Calculated properties

## reaction in water of the OH⁻ anion with the silicon nitride model compound Si(OH)3-NHSiF3 to break the Si–N bond, 3 further explicit waters, etchant at 1 mol/L, associative path
r2SCAN-D4/SMD//B3LYP-D4 results
remark: this method missed its lab check
Gibbs energy of the first transition state relative to the separated reactants (Si-O forms and H transfer, 25 °C): 33.4 kJ/mol
Gibbs energy of the intermediate relative to the separated reactants (adduct, 25 °C): 3.8 kJ/mol
Gibbs energy of the product complex relative to the separated reactants (25 °C): -43.6 kJ/mol

## the aqueous cleavage of the Si-H bond of SiF3-H by OH⁻ with N(CH3)4⁺, 3 further explicit waters, etchant at 1 mol/L, its parts already together, associative path
PBE0-D3(BJ)/SMD//B3LYP-D4 results
remark: this method missed its lab check; no saddle was found, so a constrained structure stands in for it
Gibbs energy of the first transition state relative to the separated reactants (Si-O forms, 25 °C): 28.0 kJ/mol

## Sn–O bond cleavage in Sn(OH)3-OSn(OH)3 (a cluster model of SnO2) by F⁻ in aqueous solution, 4 further explicit waters, etchant at 1 mol/L, a path on which the metal first binds the new group
PBE0-D3(BJ)/SMD//B3LYP-D4 results
remark: this method missed its lab check; includes the metal's uptake of water; the metal may hold too few waters; forms with a further bridge, which can be much lower, were left out
Gibbs energy of the first transition state relative to the separated reactants (Sn-F forms, 25 °C): -52.8 kJ/mol
Gibbs energy of the intermediate relative to the separated reactants (with the bond whole and a new group other than water on the metal, 25 °C): -114.1 kJ/mol
Gibbs energy of the second transition state relative to the separated reactants (Sn-O breaks, 25 °C): -64.2 kJ/mol
Gibbs energy of the product complex relative to the separated reactants (25 °C): -90.7 kJ/mol

## Si–Ge bond oxidation in Si(OH)F2-GeH3 (SiGe model cluster) by aqueous HO2⁻, 3 further explicit waters, etchant at 1 mol/L, multistep oxidation
PBE0-D3(BJ)/SMD//B3LYP-D4 results
remark: this method missed its lab check; no saddle was found, so a constrained structure stands in for it
Gibbs energy of the first transition state relative to the separated reactants (Si-O forms, 25 °C): 12.2 kJ/mol

## InCl2(H2O)-SbH2 + Br2 reaction in water (In–Sb bond oxidation, cluster model of InSb), 3 further explicit waters, etchant at 1 mol/L, multistep oxidation
ωB97M-V/SMD//B3LYP-D4 results
remark: this method missed its lab check; no saddle was found, so a constrained structure stands in for it; in ωB97M-V/SMD it lies below a neighboring minimum, so is no barrier from that side; includes the metal's uptake of water; the metal may hold too few waters
Gibbs energy of the first transition state relative to the separated reactants (Sb-Br forms and Br-Br breaks, 25 °C): 16.8 kJ/mol

## the aqueous cleavage of the Sn-O bond of Sn(OH)3-OZn(OH)(H2O)2 (a cluster model of an oxide of In, Ga, Zn or Sn, such as IGZO or ITO) by HF, 3 further explicit waters, etchant at 1 mol/L, a path on which the metal first binds the new group
r2SCAN-D4/SMD//B3LYP-D4 results
remark: this method missed its lab check; includes the metal's uptake of water; the metal may hold too few waters; forms with a further bridge, which can be much lower, were left out
Gibbs energy of the first transition state relative to the separated reactants (Sn-F forms, 25 °C): -91.5 kJ/mol
Gibbs energy of the intermediate relative to the separated reactants (with the bond whole and a new group other than water on the metal, 25 °C): -142.0 kJ/mol
Gibbs energy of the second transition state relative to the separated reactants (Sn-O breaks, 25 °C): -80.4 kJ/mol
Gibbs energy of the product complex relative to the separated reactants (25 °C): -119.6 kJ/mol

## aqueous oxidation of the Si-H bond of SiH2(NH2)-H (a cluster model of hydrogen-rich nitride or polysilazane) by peracetic acid, 3 further explicit waters, etchant at 1 mol/L, multistep oxidation
DLPNO-CCSD(T)/CBS//B3LYP-D4 plus ωB97M-V/SMD solvation results
remark: this method missed its lab check; no saddle was found, so a constrained structure stands in for it
Gibbs energy of the first transition state relative to the separated reactants (Si-O forms, 25 °C): 41.7 kJ/mol

## HF2⁻ attack on a SiF3-NHBH2 cluster representing SiBN with Si–N bond rupture in aqueous medium, 3 further explicit waters, etchant at 1 mol/L, associative path
PBE0-D3(BJ)/SMD//B3LYP-D4 results
remark: this method missed its lab check; no saddle was found, so a constrained structure stands in for it
Gibbs energy of the first transition state relative to the separated reactants (Si-F forms, 25 °C): 27.3 kJ/mol